Calculated properties

SevenNet-0 (machine-learned potential) run on YbPd5 (P6/mmm) finished: incompressibility = 123 GPa
r2SCAN run on ordered In0.8Al0.2N (Cm), neutral Va_N center (site 4 of 5), 30-atom cell finished: mean outward relaxation of the nearest neighbours around the defect = -0.077 angstrom, displacement d_max of the most displaced host atom = 0.097 angstrom
PBEsol run on Mg4Si3GeP2As6 (P1) finished: volume = 23.0 A^3/atom
HSE06 run on OSn2Sr6 (P21/c), neutral Sr_Sn center, 36-atom cell, from the pure elements (remark: doubtful: it includes the strain energy of another functional's geometry) finished: E_form = 5.03 eV
r2SCAN run on CaCu2Zn2 (I4/mmm), Ag_Zn center, 1 in 10 finished: a = 4.049 angstrom, unit-cell edge length c = 10.61 angstrom, ⟨d_NN⟩ (dopant site, 4-fold coordination) = 2.588 angstrom, relative change in volume per atom = 0.834 %
BEEF-vdW run on Au7Ba2Sn (P-4m2) finished: mean density of states in a window of roughly ±0.4 eV centred on E_F = 0.362 states/eV per atom
EAM (force field) run on AgW6 (C2/m) finished: incompressibility = 247 GPa
HISS run on ScRhCuAl (F-43m), (110) surface, 6.5 Å film (remark: doubtful: it includes the strain energy of another functional's geometry) finished: surface formation energy = 1.49 J/m²
PBEsol run on Al16MoTa2Ti4W (Pm) finished: E_f = -0.29 eV/atom
PBEsol run on Na5PuO6 (C2/m), neutral Pu-on-Na antisite (site 2 of 3), 36-atom cell, from the pure elements finished: E_form = -4.41 eV
r2SCAN run on FeNi14Si (P4/mmm), neutral H_i center, 32-atom cell finished: mean density of states in a window of roughly ±0.4 eV centred on E_F = 0.946 states/eV per atom, spin polarization ratio near the Fermi energy = -62.97 %, net spin magnetization integrated over the cell = 22.36 μ_B, highest spin moment of any atom = 3.138 μ_B
r2SCAN run on CoCu5Al4 (C2/m), (010) surface, 7.9 Å film (remark: doubtful) finished: spin polarization ratio near the Fermi energy = -2.94 %
PBEsol run on Co2La2Mg (Immm), (0 1 0)-oriented surface, 8.6 Å film finished: mean density of states in a window of roughly ±0.2 eV centred on E_F = 1.205 states/eV per atom
PBEsol+D3(BJ) run on rhombohedral IKO3 (R3m), (11-20)-oriented surface, 9.2 Å film finished: valence band maximum below the vacuum level = 6.06 eV
r2SCAN run on Al3CuNi (R3m), (11-20)-oriented surface, 5.5 Å film finished: WF = 4.40 eV
HSE06 run on B2IrNi3, (100) surface slab, about 11 Å thick ({111} on the underlying cubic axes), with Rh for the outermost Ir finished: mean density of states in a window of roughly ±0.2 eV centred on E_F = 0.325 states/eV per atom
HSE06 run on ordered In0.2Ga0.8N (Cm), Mn_Ga center (site 3 of 4), 1 in 12 (remark: doubtful) finished: calculated maximum gap around the Fermi energy = 1.418 eV, calculated energy gap between occupied and unoccupied states = 1.418 eV; vs measured: In0.2Ga0.8N (alloy, P63mc): band gap 2.4 eV (film, 298 K, n-type, corrected for Fermi energy using interpolated electron mass, resonant Raman scattering)
r2SCAN run on ZrO2 (zirconium oxide) (C2/m) finished: E_f = -3.71 eV/atom; vs measured: ZrO2 (monoclinic, P21/c): formation enthalpy -258.1 kcal/mol
r2SCAN run on FeScZr2 (Pnma), (0 0 1)-oriented surface, 8.5 Å film finished: mean density of states in a window of roughly ±0.2 eV centred on E_F = 1.296 states/eV per atom
MACE-MPA-0 (machine-learned potential) run on CuIrMg4 (I422), Pb_Mg center, 1 in 32 finished: energy of substitution = 0.60 eV
r2SCAN run on NSc2Zn (Cmcm), (1 1 0)-oriented surface, 9.3 Å film finished: WF = 2.72 eV
MACE-MPA-0 (machine-learned potential) run on Ta2Mo3S10, neutral Mo-on-Ta antisite (site 2 of 2) in a sheet, 30-atom cell, from the pure elements finished: E_form = 0.60 eV
WC run on Pt2W (Cmcm), (0 0 1)-oriented surface, 9.0 Å film (remark: doubtful: it includes the strain energy of another functional's geometry) finished: surface formation energy = 2.48 J/m²
r²SCAN+rVV10+SOC run on ordered LaIn0.5Ga0.5 (P4/mmm), (1 1 0)-oriented surface, 5.4 Å film finished: surface formation energy = 0.97 J/m²
HSE06 run on AlLuNb2O8 (P1) finished: calculated maximum gap around the Fermi energy = 4.905 eV, calculated energy gap between occupied and unoccupied states = 4.905 eV
PBEsol run on Bi5Cu2O12 (C2/m), neutral Va_O center (next to 2 Bi and 2 Cu), 38-atom cell, from the pure elements finished: E_form = 0.20 eV
HSE12s run on NiSe (nickel(II) selenide), (110) surface slab, about 9 Å thick finished: WF = 4.99 eV
r2SCAN run on Bi4Mg5Sr (P-3m1), neutral Mg_Sr center, 40-atom cell finished: calculated maximum gap around the Fermi energy = 0.353 eV, calculated energy gap between occupied and unoccupied states = 0.353 eV
r²SCAN+rVV10 run on fluorite-type PtSn2, (3 1 1)-oriented surface, 7.8 Å film finished: WF = 4.64 eV
r2SCAN run on Na2NbO4Tl (I-42m), Sn_Nb center, 1 in 4 finished: calculated maximum gap around the Fermi energy = 2.891 eV, calculated energy gap between occupied and unoccupied states = 0.000 eV
PBEsol run on CuIn2MnS4 (I-42m) finished: mean density of states in a window of roughly ±0.4 eV centred on E_F = 0.337 states/eV per atom, spin polarization ratio near the Fermi energy = -63.82 %, highest spin moment of any atom = 3.706 μ_B
r²SCAN+rVV10 run on BiGe2ScSe5 (P3m1), Ag_Ge center (site 2 of 2), 1 in 8 finished: energy of substitution = -0.10 eV